Q: What does DFT-PBE give for Ge2BiSb3Te8 [R3m, No. 160]?
A: The formation enthalpy is 0.00 eV per atom.